We ran PBE0-D3(BJ)//ωB97X-D3(BJ) on the gas-phase ion-pair dissociation e⁻ + FeO2 → FeO⁺ + O⁻ + e⁻ (remark: not checked against measurements; a ground state's spin is unsure) and found that its thermochemical reaction threshold ΔE(0 K) is 11.01 eV.

When the ionizing collision of an electron with a free SiH3(NH2) molecule producing SiH2(NH2) + H⁺ + 2e is calculated with B2GP-PLYP-D3(BJ)//ωB97X-D3(BJ) (remark: not checked against measurements), the thermochemical reaction threshold ΔE(0 K) is 17.34 eV.

We ran B2GP-PLYP-D3(BJ)//ωB97X-D3(BJ) on the gas-phase dissociative ionization e⁻ + BH2(vinyl) → BH2 + C2H3⁺ + 2 e⁻ (remark: not checked against measurements) and found that its thermochemical reaction threshold ΔE(0 K) is 13.54 eV.

When dissociative electron capture by gaseous AlCl2(NiPr2) to give AlCl(NiPr2)⁻ and atomic chlorine is calculated with PBE0-D3(BJ)//ωB97X-D3(BJ) (remark: not checked against measurements), the thermochemical reaction threshold ΔE(0 K) is 3.35 eV.

When the gas-phase dissociative ionization e⁻ + InCl2(NMe3) → InCl2⁺ + NMe3 + 2 e⁻ is calculated with r2SCAN-D4//ωB97X-D3(BJ) (remark: not checked against measurements), the thermochemical reaction threshold ΔE(0 K) is 9.38 eV.

When the gas-phase dissociative electron attachment e⁻ + Ir(thd) → Ir⁻ + thd (thd: 2,2,6,6-tetramethyl-3,5-heptanedionato) is calculated with r2SCAN-D4//ωB97X-D3(BJ) (remark: not checked against measurements), the thermochemical reaction threshold ΔE(0 K) is 1.93 eV.

We ran CCSD(T)//ωB97X-D3(BJ) on the gas-phase dissociative electron attachment e⁻ + GaMe2(NH2) → GaMe2⁻ + NH2 (remark: not checked against measurements) and found that its thermochemical reaction threshold ΔE(0 K) is 3.01 eV.

When the gas-phase dissociative electron attachment e⁻ + BBr3(PMe3) → BBr2(PMe3) + Br⁻ is calculated with B2GP-PLYP-D3(BJ)//ωB97X-D3(BJ) (remark: not checked against measurements), the thermochemical reaction threshold ΔE(0 K) is 0.69 eV.

When the gas-phase dissociative electron attachment e⁻ + HfCpF → HfF + Cp⁻ is calculated with PBE0-D3(BJ)//ωB97X-D3(BJ) (remark: not checked against measurements), the thermochemical reaction threshold ΔE(0 K) is 2.61 eV.

When the gas-phase DEA reaction e⁻ + NCl → N + Cl⁻ is calculated with CCSD(T)//ωB97X-D3(BJ) (remark: not checked against measurements), the thermochemical reaction threshold ΔE(0 K) is -0.91 eV.

When the gas-phase dissociative electron attachment e⁻ + AgCl → Ag⁻ + Cl is calculated with ωB97M-V//ωB97X-D3(BJ) (remark: not checked against measurements; unsure, as CCSD(T) disagrees), the thermochemical reaction threshold ΔE(0 K) is 2.24 eV.

We ran B2GP-PLYP-D3(BJ)//ωB97X-D3(BJ) on OH⁻ formation from Rh(OH)3 by gas-phase DEA with loss of neutral Rh(OH)2 (remark: not checked against measurements) and found that its thermochemical reaction threshold ΔE(0 K) is 1.13 eV.

We ran r2SCAN-D4//ωB97X-D3(BJ) on the gas-phase dissociative ionization e⁻ + ZnCl(StBu) → Zn(StBu)⁺ + Cl + 2 e⁻ (remark: not checked against measurements) and found that its thermochemical reaction threshold ΔE(0 K) is 12.07 eV.

We ran r2SCAN-D4//ωB97X-D3(BJ) on the gas-phase ion-pair formation e⁻ + SCl3 → SCl2⁺ + Cl⁻ + e⁻ (remark: not checked against measurements) and found that its thermochemical reaction threshold ΔE(0 K) is 6.79 eV.

We ran r2SCAN-D4//ωB97X-D3(BJ) on the gas-phase dissociative ionization e⁻ + AlMe2(CH2SiMe3) → AlMe(CH2SiMe3) + CH3⁺ + 2 e⁻ (remark: not checked against measurements) and found that its thermochemical reaction threshold ΔE(0 K) is 13.42 eV.

We ran B2GP-PLYP-D3(BJ)//ωB97X-D3(BJ) on the gas-phase dissociative ionization e⁻ + CoCl2(NH3) → CoCl(NH3)⁺ + Cl + 2 e⁻ (remark: not checked against measurements) and found that its thermochemical reaction threshold ΔE(0 K) is 10.95 eV.

When the dissociative attachment process e + SO2Cl2 → Cl⁻ + SO2Cl in the gas phase is calculated with PBE0-D3(BJ)//ωB97X-D3(BJ) (remark: not checked against measurements), the thermochemical reaction threshold ΔE(0 K) is -0.97 eV.

We ran CCSD(T)//ωB97X-D3(BJ) on the gas-phase dissociative ionization e⁻ + MoCl2Br → MoCl2 + Br⁺ + 2 e⁻ (remark: not checked against measurements) and found that its thermochemical reaction threshold ΔE(0 K) is 14.99 eV.

We ran ωB97M-V//ωB97X-D3(BJ) on the gas-phase ion-pair formation e⁻ + Se(SiMe3)F → SeF⁻ + SiMe3⁺ + e⁻ (remark: not checked against measurements) and found that its thermochemical reaction threshold ΔE(0 K) is 7.23 eV.

When the gas-phase dissociative electron attachment e⁻ + Mo(NtBu)2Cl → Mo(NtBu)Cl + NtBu⁻ is calculated with B2GP-PLYP-D3(BJ)//ωB97X-D3(BJ) (remark: not checked against measurements; spin-contaminated), the thermochemical reaction threshold ΔE(0 K) is 4.63 eV.

We ran ωB97M-V//ωB97X-D3(BJ) on the gas-phase dissociative ionization e⁻ + Nb(NtBu)(NEt2) → Nb(NtBu)⁺ + NEt2 + 2 e⁻ (remark: not checked against measurements; a ground state's spin is unsure) and found that its thermochemical reaction threshold ΔE(0 K) is 9.57 eV.

When the gas-phase dissociative electron attachment e⁻ + IrF4 → IrF3 + F⁻ is calculated with B2GP-PLYP-D3(BJ)//ωB97X-D3(BJ) (remark: not checked against measurements), the thermochemical reaction threshold ΔE(0 K) is 0.45 eV.

When the gas-phase dissociative electron attachment e⁻ + YBr2(NH2) → YBr2⁻ + NH2 is calculated with B2GP-PLYP-D3(BJ)//ωB97X-D3(BJ) (remark: not checked against measurements), the thermochemical reaction threshold ΔE(0 K) is 2.63 eV.

We ran r2SCAN-D4//ωB97X-D3(BJ) on the gas-phase dissociative electron attachment e⁻ + Mg(NEt2)(OH) → Mg(OH) + NEt2⁻ (remark: not checked against measurements) and found that its thermochemical reaction threshold ΔE(0 K) is 2.12 eV.

We ran r2SCAN-D4//ωB97X-D3(BJ) on the gas-phase ion-pair formation e⁻ + Nb(NtBu)(OH) → Nb(OH)⁻ + NtBu⁺ (rearranged) + e⁻ (remark: not checked against measurements; a ground state's spin is unsure) and found that its thermochemical reaction threshold ΔE(0 K) is 10.56 eV.

We ran ωB97M-V//ωB97X-D3(BJ) on the gas-phase ion-pair formation e⁻ + MnCp2 → MnCp⁺ + Cp⁻ + e⁻ (remark: not checked against measurements; a ground state's spin is unsure) and found that its thermochemical reaction threshold ΔE(0 K) is 7.87 eV.

We ran B2GP-PLYP-D3(BJ)//ωB97X-D3(BJ) on electron-impact cracking of Al(OAc)2 gas to Al(OAc)⁺ + OAc + 2e⁻ (remark: not checked against measurements) and found that its thermochemical reaction threshold ΔE(0 K) is 11.69 eV.

We ran CCSD(T)//ωB97X-D3(BJ) on the gas-phase dissociative electron attachment e⁻ + SiCl2(NEtMe) → SiCl(NEtMe)⁻ + Cl (remark: not checked against measurements) and found that its thermochemical reaction threshold ΔE(0 K) is 2.42 eV.

We ran ωB97M-V//ωB97X-D3(BJ) on the gas-phase dissociative electron attachment e⁻ + ZnH(OiPr) → ZnH⁻ + OiPr (remark: not checked against measurements) and found that its thermochemical reaction threshold ΔE(0 K) is 2.94 eV.

We ran r2SCAN-D4//ωB97X-D3(BJ) on the dissociative attachment process e + (SiF3)2O → F⁻ + SiF3OSiF2 in the gas phase (parent molecule: hexafluorodisiloxane) (remark: not checked against measurements) and found that its thermochemical reaction threshold ΔE(0 K) is 3.57 eV.

We ran r2SCAN-D4//ωB97X-D3(BJ) on the ionizing collision of an electron with a free SiCl3I molecule producing SiCl2I + Cl⁺ + 2e (remark: not checked against measurements) and found that its thermochemical reaction threshold ΔE(0 K) is 17.42 eV.

We ran PBE0-D3(BJ)//ωB97X-D3(BJ) on the gas-phase dissociative ionization e⁻ + AlMe(acac) → AlMe + acac⁺ (rearranged) + 2 e⁻ (acac: acetylacetonato) (remark: not checked against measurements) and found that its thermochemical reaction threshold ΔE(0 K) is 12.47 eV.